First-principles data

Calculations on Si3H (P-3m1, No. 164) with rev-vdW-DF2 yield a formation energy of 0.0 eV/atom.

With PBEsol+D3, we obtain for MgZn4S4Se (R3m, No. 160) (remark: doubtful: it includes the strain energy of another functional's geometry) a formation energy of -0.9 eV/atom.